{"compound": "Nb₆PdPt intermetallic", "space_group": "Pm-3", "method": "DFT (LDA)", "remark": "doubtful: it includes the strain energy of another functional's geometry", "ΔHf [eV atom⁻¹]": -0.28}
{"compound": "Hf₂LiNi₃Al₂ intermetallic", "space_group": "P3m1", "method": "optPBE-vdW", "remark": "doubtful: it includes the strain energy of another functional's geometry", "ΔHf [eV atom⁻¹]": -0.47}
{"compound": "Pd₂Cu₁₃ intermetallic", "space_group": "P-1", "method": "optB88-vdW", "remark": "doubtful: it includes the strain energy of another functional's geometry", "ΔHf [eV atom⁻¹]": -0.04}
{"compound": "MoFeIrGe (molybdenum iron iridium germanide)", "space_group": "R3m", "method": "DFT-PBEsol", "ΔHf [eV atom⁻¹]": -0.07}
{"compound": "TaRuAgO₆ (tantalum ruthenium silver oxide)", "space_group": "P312", "method": "DFT-PBEsol", "ΔHf [eV atom⁻¹]": -1.48}
{"compound": "KRuO3", "space_group": "P21/m", "method": "SevenNet-0 (machine-learned potential)", "ΔHf [eV atom⁻¹]": -1.22}
{"compound": "FeRh₃ intermetallic", "space_group": "P6₃/mmc", "method": "DFT-PBEsol", "remark": "not the ground state", "ΔHf [eV atom⁻¹]": -0.02}
{"compound": "Ti₃TaCoAl₅ intermetallic", "space_group": "P4mm", "method": "DFT-r2SCAN", "ΔHf [eV atom⁻¹]": -0.44}
{"compound": "TaRh₄Al₅ intermetallic", "space_group": "P4/mmm", "method": "DFT (LDA)", "ΔHf [eV atom⁻¹]": -0.93}
{"compound": "Ga4Al4TeSe7", "space_group": "P3m1", "method": "PET-MAD-S 1.6+D3(BJ) (machine-learned potential)", "ΔHf [eV atom⁻¹]": -0.71}
{"compound": "Ba₂Y₂Si₂O", "space_group": "I4/mmm", "method": "DFT-HSE06", "remark": "doubtful: it includes the strain energy of another functional's geometry", "ΔHf [eV atom⁻¹]": -1.37}
{"compound": "BaNa₂GeSSe₃", "space_group": "P1", "method": "DFT-r2SCAN", "ΔHf [eV atom⁻¹]": -1.33}
{"compound": "Ta₄AlSn intermetallic", "space_group": "I422", "method": "DFT-PBEsol", "ΔHf [eV atom⁻¹]": 0.05}
{"compound": "Au₂CuPd₇Sn₂ intermetallic", "space_group": "Cm", "method": "DFT-HSE06", "remark": "doubtful: it includes the strain energy of another functional's geometry", "ΔHf [eV atom⁻¹]": -0.44}
{"compound": "PbLaAlS₄ (lead lanthanum aluminum sulfide)", "space_group": "P2₁/m", "method": "vdW-DF-C09", "remark": "doubtful: it includes the strain energy of another functional's geometry", "ΔHf [eV atom⁻¹]": -1.49}
{"compound": "HgTiPt6", "space_group": "P4/mmm", "method": "PET-OMat-S (machine-learned potential)", "ΔHf [eV atom⁻¹]": -0.47}
{"compound": "Sn2GeC", "space_group": "P-6m2", "method": "DFT-r2SCAN", "ΔHf [eV atom⁻¹]": 0.68}
{"compound": "K2NiF4-type Ca₂SiO₄", "method": "RPA@r2SCAN", "remark": "doubtful: it includes the strain energy of another functional's geometry", "ΔHf [eV atom⁻¹]": -3.21, "experiment": "Ca2SiO4 (monoclinic, P21/c): formation enthalpy -2255.2 kJ/mol (298 K)"}
{"compound": "MoV3S6Se2", "space_group": "C2/m", "method": "PET-MAD-S 1.6 (machine-learned potential)", "ΔHf [eV atom⁻¹]": -0.83}
{"compound": "Ta4Si3P", "space_group": "R-3m", "method": "DFT-PBEsol", "ΔHf [eV atom⁻¹]": -0.21}
{"compound": "Sc₅IrIn₄ intermetallic", "space_group": "P4/mmm", "method": "DFT-HSE06", "remark": "doubtful: it includes the strain energy of another functional's geometry", "ΔHf [eV atom⁻¹]": -0.67}
{"compound": "Mo₂In₂C (molybdenum indium carbide)", "space_group": "P6₃/mmc", "method": "DFT-r2SCAN", "ΔHf [eV atom⁻¹]": -0.07}
{"compound": "Li6H2ClF3", "space_group": "Cm", "method": "SevenNet-0 (machine-learned potential)", "remark": "doubtful: it relaxed to a cell whose proportions differ from the given one's by over 8%", "ΔHf [eV atom⁻¹]": -1.84}
{"compound": "Ca₂TaZrO₆ (calcium tantalum zirconium oxide)", "space_group": "R3", "method": "OFR2", "ΔHf [eV atom⁻¹]": -3.14}
{"compound": "TaWSi2C4", "space_group": "P3m1", "method": "WC", "remark": "doubtful: it includes the strain energy of another functional's geometry", "ΔHf [eV atom⁻¹]": 0.11}
{"compound": "InBiTe (indium bismuth telluride)", "space_group": "Pnma", "method": "DFT-PBEsol", "ΔHf [eV atom⁻¹]": -0.19}
{"compound": "Ni₉AuSi₂ (nickel gold silicide)", "space_group": "P4/mmm", "method": "DFT-r2SCAN", "ΔHf [eV atom⁻¹]": -0.23}
{"compound": "BaZrSn₂O₆ (barium zirconium tin oxide)", "space_group": "P4mm", "method": "DFT (LDA)", "remark": "doubtful: it includes the strain energy of another functional's geometry", "ΔHf [eV atom⁻¹]": -2.61}
{"compound": "NbVZr₂Ti₄As₄", "space_group": "Amm2", "method": "DFT-r2SCAN", "ΔHf [eV atom⁻¹]": -0.88}
{"compound": "W3TaSe8", "space_group": "P-6m2", "method": "PET-OMat-S (machine-learned potential)", "remark": "doubtful: it includes the strain energy of another functional's geometry", "ΔHf [eV atom⁻¹]": -0.59}
{"compound": "Sr₂Ca₃Ir₂ intermetallic", "space_group": "C2/m", "method": "DFT-r2SCAN", "ΔHf [eV atom⁻¹]": -0.24}
{"compound": "Ni₆BBi₂", "space_group": "Fm-3m", "method": "DFT-r2SCAN", "ΔHf [eV atom⁻¹]": 0.10}